crystal & space group & system & method & remark & result \\
\hline
pseudomorphic Au/Ag(110) & - & - & RPBE & the same calculation in r2SCAN+rVV10 missed its lab check on wetting & energy change per atom on transferring metal from its unstrained bulk to monolayer 1 (negative when it wets) -0.12 eV; incremental formation energy per atom of layer 2 vs. unstrained bulk metal 0.00 eV; incremental formation energy per atom of layer 3 vs. unstrained bulk metal 0.03 eV; formation energy of the first monolayer per unit area, from the bulk metal and the bare substrate -0.15 J m-2; first-layer binding energy per atom with respect to isolated gas-phase atoms (positive if bound) 2.58 eV; E$_{buried}$ − E$_{overlayer}$ per film atom, for the first monolayer under the top substrate layer -0.05 eV \\
aqueous Si–Si bond cleavage in SiH$_{2}$(SiH$_{3}$)-SiH$_{3}$ (a cluster model of silicon) by H2O with the assistance of HF & - & 3 additional explicit water molecules, 1 M etchant, direct pathway without adduct formation & ωB97M-V/SMD//B3LYP-D4 & this method missed its lab check & in vacuo electronic energy contribution to the free energy of activation at 25 °C 136.8 kJ mol⁻¹; implicit solvation term in ΔG‡ (25 °C) -40.5 kJ mol⁻¹; zero-point energy contribution to the Gibbs free energy of activation at 25 °C -5.3 kJ mol⁻¹; thermal enthalpy part of the Gibbs energy barrier at 25 °C 1.6 kJ mol⁻¹; -TΔS term in the Gibbs free energy barrier at 25 °C 47.2 kJ mol⁻¹ \\
indium gallium zinc oxide & R3m, no. 160 & $\mathrm{Sc_{Zn}}$ defect, ordered model, q = +1, n$_{def}$ = 1×10²⁰ cm⁻³, without phonon-carrier scattering & HSE06 (partly with r2SCAN force constants) + T-matrix and Boltzmann transport & the same calculation in r2SCAN missed its lab check on dopants that give free carriers; the defect's scattering is probably a little low; the real, disordered material conducts heat much less well & in-plane (⊥ c) lattice thermal conductivity at 300 K 26.8 W/m-K; lattice thermal conductivity along the c axis at 300 K 19.2 W/m-K \\
the reaction Sc(CH3)I2* → ScI2* + CH3* on Al/Sc-terminated Al3Sc(111) & - & - & RPBE//rev-vdW-DF2 & - & forward barrier E$_{a}$,fwd, referenced to the adsorbed reactant 0.62 eV \\
As in place of one N atom in the top plane of the N-terminated ε-TaN(10-11) surface & - & As moves off-site on relaxation & rev-vdW-DF2 & metastable, as the impurity lies lower away from the site & z(As) − z(top atoms of clean surface) 0.94 Å; As displacement from the ideal lattice site 0.94 Å; r(As–nearest Ta) 2.52 Å; AIM atomic charge q_As -0.91 e; largest host-lattice atomic displacement u$_{max}$ 0.09 Å \\
amorphous SrTiO$_{3}$ network & - & reaction Ti-O + H2O → Ti-OH + H-O of one molecule with one Ti-O bond, at one 1.76 Å bond of the attacked TiO5 unit, selected for low transition-state energy, the leaving O bound to 1 Ti and 2 Sr at 96° and 141° from the bond & transition-state theory on r2SCAN+rVV10 & not checked against measurements; a learned potential made the glass; other bonds change too; includes the molecule's move from another atom, where it may react more easily; the attacked bond doesn't fully break; no tunnelling or back reaction & decadic logarithm of the kinetic prefactor in s⁻¹ with the zero-point vibrational term at 25 °C 14.4; decadic logarithm of the kinetic prefactor in s⁻¹ with the zero-point vibrational term at 400 °C 13.6; decadic logarithm of the kinetic prefactor in s⁻¹ with the zero-point vibrational term at 900 °C 13.4 \\
Ru(0001)-(1×1)-H with H in all fcc hollows & - & surface Ru atom (bonded to 3 H and 9 Ru, and to Cl of the adsorbate; 0.1 Å above the adsorbate-free surface's top heavy atom) beside reacted Cl2 (split into 2 × Cl (on Ru)), areal coverage of 0.99 per square nanometer & r2SCAN+rVV10 & other products may be lower & length of the shortest ruthenium–hydrogen bond 1.89 Å; largest bond length d(Ru–H) 1.97 Å; shortest Ru-Ru bond distance 2.67 Å; longest Ru–Ru bond 2.75 Å; bond length between surface Ru and adsorbate Cl 2.48 Å \\
the gas-phase ion-pair formation e⁻ + YCl3 → YCl2⁺ + Cl⁻ + e⁻ & - & - & CCSD(T)//ωB97X-D3(BJ) & not checked against measurements & thermodynamic threshold energy at 0 K 8.42 eV \\
Sb on Ge's site in free-standing monolayer GeSe (puckered) & - & - & r2SCAN+rVV10 + spin-orbit coupling & one charge is never the lowest in HSE06 (negative U); such values missed their lab check & (+/0) CTL above the VBM 0.76 eV; (+/0) CTL below the CBM 0.80 eV; (+1/0) transition level referenced to vacuum -4.21 eV; (0/-) CTL above the VBM 0.97 eV; (0/-) CTL below the CBM 0.60 eV; (0/-1) transition level referenced to vacuum -4.00 eV \\
bare Cu(111) & - & reaction RuCp2 → C10H9Ru* + H* (by C-H scission; RuCp2 = bis(cyclopentadienyl)ruthenium) at a full inhibitor layer of butylphosphonic acid (bound by BuPO3H2 → PC4H10O3* + ½ H2; 5.4 per nm²), less one molecule per cell,, 1.48 nm² cell & r2SCAN+rVV10 & an unconfirmed saddle; the inhibitors move aside, over an unknown barrier; the reference layer relaxed to a lower form & transition-state Bader charge of the reacting Cu atom 0.17 e; transition-state Bader charge of the reacting C atom -0.30 e; transition-state Bader charge of the reacting H atom -0.04 e \\
V_O defect in the interface region of a-Al$_{2}$O$_{3}$ on a-In$_{3}$GaZn$_{2}$O$_{8}$ & - & 2.6 Å into the amorphous In3GaZn2O8 from interface 1, total charge 0, reaction: the O vacancy + H2 → 2 H on its cations & r2SCAN + transition-state theory with a kT/h prefactor & one path at one site in one model; not checked against measurements & log10 of the backward rate constant in s⁻¹, including ZPE correction, at 125 °C 1.9; log10 of the backward rate constant in s⁻¹, including ZPE correction, at 400 °C 6.7 \\
amorphous Al$_{2}$O$_{3}$ surface bearing 7.2 OH groups per nm² & - & reaction O-H* + Mo(MeCp)(CO)2(NO) → O-Mo(CO)2(NO)* + MeCpH (Mo(MeCp)(CO)2(NO) = dicarbonyl(methylcyclopentadienyl)(nitrosyl)molybdenum) at a full inhibitor layer of bis(dimethylamino)dimethylsilane (bound by SiMe2(NMe2)2 + H* → SiC4H12N* + C2H7N; 1.8 per nm²), less one molecule per cell,, 1.11 nm² supercell & ωB97M-V//r2SCAN+rVV10 & not checked against measurements; one patch of a glass that a learned potential made; the slab has a lower form & E$_{TS}$ relative to the separated reactants 0.55 eV; transition-state energy relative to the adsorbed state 1.80 eV; transition-state energy difference between the inhibited and uninhibited surfaces (inhibited − uninhibited, each at its best site) -0.07 eV; adsorbed-product state energy with respect to the isolated reactants 0.14 eV; ΔE$_{r}$ for non-interacting reactants going to non-interacting products 0.79 eV \\
tetragonal (P42/nmc) ZrO2 with Ge on 3.12% of the cation sites & - & stress-free, one quasi-random Zr31GeO64 cell & r2SCAN+rVV10 & - & average Bader charge per Ge atom 2.49 e; average Bader charge per Zr atom 2.70 e; average Bader charge per O atom -1.35 e \\
polar Pca2₁ phase of Hf$_{0.5}$Zr$_{0.5}$O$_{2}$ with 6.25 cat.% Al and compensating vacancies on 1.56% of O sites & - & (001) film, -2% biaxial strain, Hf$_{15}$Zr$_{15}$Al$_{2}$O$_{63}$ SQS cell, homogeneous polarization switching with polar and spacer layers interchanged & r2SCAN & not checked against measurements & barrier height for polarization switching 40.3 meV per formula unit; energy of the switched state referenced to the as-built state, dopants staying on the same sites 29.0 meV per formula unit; ½ΔP on switching, c-axis component 46.0 μC/cm² \\
CH$_{3}$C(ads) → CH$_{2}$C(ads) + H(ads) on the Mo(321) surface & - & - & harmonic transition-state theory on optB88-vdW//rev-vdW-DF2 & the same calculation in rev-vdW-DF2 missed its lab check on barriers & base-10 logarithm of the forward reaction rate constant in s⁻¹ at 200 °C 10.8; base-10 logarithm of the forward reaction rate constant in s⁻¹ at 300 °C 11.2; base-10 logarithm of the forward reaction rate constant in s⁻¹ at 400 °C 11.4; log10 of the reverse rate constant in s⁻¹ at 300 °C, per site at unit coverages 5.6 \\
4H-silicon carbide & - & $\mathrm{As_{i}}$ defect & r2SCAN with HSE06 band edges & a lower state may be missing; the guest may have taken a host atom's site & 0–0 transition energy for electron capture starting from charge state +2 1.64 eV; E$_{rel}$ (e⁻ capture at q = +2) 0.46 eV; mean phonon energy E$_{ph}$ for capture of an electron by the +2 charge state 71 meV; S (Huang–Rhys, lower bound) for e⁻ capture at q = +2 6.5; classical nonradiative multiphonon (NMP) barrier for electron capture in charge state +2 0.76 eV; emission FWHM at 300 K for electron capture in charge state +2 0.45 eV \\
the gas-phase reaction Si(NEtMe)(OMe)3 → Si(NEtMe)(OMe)2 + OMe & - & - & a collision-limit estimate on PBE0-D3(BJ) & not checked against measurements & log10 of the upper limit to the high-pressure-limit rate constant (s⁻¹) at 200 °C -33.5; log10 of the upper limit to the high-pressure-limit rate constant (s⁻¹) at 300 °C -24.2; log10 of the upper limit to the high-pressure-limit rate constant (s⁻¹) at 400 °C -17.7 \\
Pca2_1 ZrO$_{2}$ (001) slab in vacuum (3 cation layers) & - & polar along c, F⁻ addition (positive face) paired with O-to-F exchange (negative face), 1 of each per cell, in-plane area 27 Å² & r2SCAN+rVV10 & not checked against measurements; the k-mesh can miss a band edge & electron affinity of the P+ face measured from the bulk E$_{C}$ 2.36 eV; electron affinity E$_{vac}$ − E$_{C}$ (bulk E$_{C}$, surface with negative bound polarization charge) 3.73 eV \\
gaseous triisopropoxoaluminium (Al(OiPr)3) & - & C atom (bonded to 3 H and C; one of 6 alike), molecule in vacuo & r2SCAN+rVV10 & - & d(C–H) 1.09 Å; carbon–carbon bond length 1.52 Å \\
Mg:ZrO$_{2}$ in the antipolar Pbca phase, 3.12 cation% Mg, with compensating V_O on 1.56% of O sites & - & in-plane lattice fixed to the polar phase's (001) plane at 0% biaxial strain, most stable orientation of this phase, one Zr$_{31}$MgO$_{63}$ special quasirandom structure & LDA & not checked against measurements & minimum pseudocubic lattice parameter 4.994 Å; intermediate pseudo-cubic cell parameter 5.014 Å; largest pseudocubic lattice parameter 5.203 Å \\
Sn(C$_{2}$H$_{8}$NO)(OH)(H$_{2}$O)$_{3}$²⁺ (aq) & - & roughly square pyramidal, singlet, ligand bound by 1 alcohol OH, protonated at amine N and coordinated alcohol O; ligand, in any protonation state: ethanolamine & B3LYP-D4/C-PCM with no outer waters & - & bond length from Sn to the ligand's alcohol OH 2.444 Å; tin–hydroxide bond length 2.092 Å; length of the shortest Sn–OH₂ bond 2.415 Å; longest Sn–water bond distance 2.874 Å \\
otherwise hydrogen-covered Al$_{0.25}$Ga$_{0.75}$N(0001) surface & - & reaction NH3(g) + CH3* → NH2* + CH4(g) (exchange with a surface group; the molecule's H atom bonds to the surface group's C atom, and the rest of the molecule stays on the surface) at a surface Ga atom, θ(H) = 3/4, H adsorbed on a neighbouring Ga atom, in-plane cell area 1.04 nm² & ωB97M-V//r2SCAN+rVV10 & not checked against measurements; includes a rearrangement after desorption; one random arrangement of the alloy & E$_{des}$ (product) -0.04 eV \\
gas-phase reaction Ga(NEt2) → GaH + EtN=CHMe & - & - & ωB97M-V//PBE0-D3(BJ) & not checked against measurements; the saddle lies below the separated products & ΔH^‡(298 K), single step 131.8 kJ mol⁻¹; ΔG‡ (298 K, 1 bar), one step 128 kJ mol⁻¹; ΔG‡ (500 K, 1 bar), one step 126 kJ mol⁻¹; ΔG‡ (700 K, 1 bar), one step 123 kJ mol⁻¹ \\
bare Co(0001) & - & Si atom (in SiH; bonded to H, and to 3 Co of the surface) of reacted SiH2I2 (split into SiH (on Co), H (on Co) and 2 × I (on Co)), coverage 1.19 per nm² & r2SCAN+rVV10 & other products may be lower & d(Si–H) 1.49 Å; d$_{min}$(Si_ads–Co_surf) 2.22 Å; longest Si–Co(surf) bond length 2.26 Å; z coordinate relative to the highest non-hydrogen atom of the slab without adsorbate 1.7 Å \\
hydrogenated amorphous silicon carbonitride (SiCN:H) with 39% H (modelled as Si36N22C28H54) & - & reaction Si-H + CH3OH → Si-OCH3 + H2 of one molecule with one Si-H bond, at one 1.5 Å bond picked for a low transition state, with the attacked Si bonded to 2 H, 1 N and 1 C, and the leaving H to 1 Si, in the product & r2SCAN+rVV10 & the glass is a bond-switching model & r(Si_attacked–O_molecule) 1.66 Å \\
Pca2_1 HfO$_{2}$ (101) slab in vacuum (8 cation layers) & - & polar along c, F⁻ addition (positive face) paired with O-to-F exchange (negative face), 1 of each per cell, in-plane area 36 Å² & r2SCAN+rVV10 & not checked against measurements & average bond length d$_{avg}$ in cation layer 7 counted from the face on the positive side of the polarization 2.127 Å; average bond length d$_{avg}$ in cation layer 8 counted from the face on the positive side of the polarization 2.046 Å \\
isolated slab of 6 cation layers cleaved from bulk rutile TiO$_{2}$ (P42/mnm) along the (101) plane & - & 2×1 surface supercell (50 Å²), each surface carrying 2 substitutional NH on O sites & one-shot HSE06 on r2SCAN+rVV10 orbitals and geometries & not checked against measurements; sensitive to the arrangement of H; one-shot gaps come out too wide in this compound; the k-mesh can miss a band edge & E$_{ea}$ averaged over the two sides 3.27 eV; calculated VBM–CBM gap (counting any surface states) 3.70 eV \\
aqueous cleavage of the Si-O bond of SiH-O at a corner of the cage Si4O6, whose other corners bear H (a cluster model of hydrogen silsesquioxane) by H3PO4 & - & extra explicit waters: 3, etchant: 1 M, mechanism: associative & ωB97M-V/C-PCM//B3LYP-D4 & this method missed its lab check & overall free-energy barrier ΔG‡ (25 °C, largest climb from the reactants or any earlier minimum) 49.3 kJ mol⁻¹; log₁₀(k$_{TST}$/s⁻¹) per bond (25 °C, [etchant] = 1 M) 4.2 \\
gas-phase reaction HfF3Cl → HfF3 + Cl & - & - & PBE0-D3(BJ) & not checked against measurements & BDE at 298 K 503.6 kJ mol⁻¹; reaction entropy at a temperature of 298 K and a pressure of 1 bar 133 J/(mol K) \\
the reaction AlH* → Al* + H* on Al-terminated γ-TiAl(110) & - & - & harmonic transition-state theory on optB88-vdW//rev-vdW-DF2 & the same calculation in rev-vdW-DF2 missed its lab check on barriers & base-10 logarithm of the forward reaction rate constant in s⁻¹ at 200 °C 2.4; base-10 logarithm of the forward reaction rate constant in s⁻¹ at 300 °C 4.2; base-10 logarithm of the forward reaction rate constant in s⁻¹ at 400 °C 5.5; log10 of the reverse rate constant in s⁻¹ at 300 °C, per site at unit coverages 6.1 \\
planar defect with a translation vector near [0.62 -0.62 0.62] derived from the (1 2 1) anti-phase boundary of shift 1/2[1 $\bar{1}$ 1] in OsAl with the CsCl structure & - & - & r2SCAN + Landauer transport & this method missed its lab check on pure metals' clean boundaries; it slid to another displacement vector as it relaxed & RA product 1.33 fΩ m²; average probability of electron reflection 64.6 %; areal Landauer conductance 0.4847 ×10¹⁵ S/m² \\
clean Si(001)-(2×1) under −3.0% biaxial strain & - & reaction Ge2H6(g) → GeH3* + GeH3* (dissociative adsorption; the two halves go to facing atoms of two dimer rows) at whichever two nearby dimer atoms give the lowest path (bare Si and bare Si), 2.22 nm² surface cell & r2SCAN+rVV10 & not checked against measurements; a state with two lone dangling bonds may have a lower, spin-polarized form & E(product) − E(separated reactants) -2.05 eV \\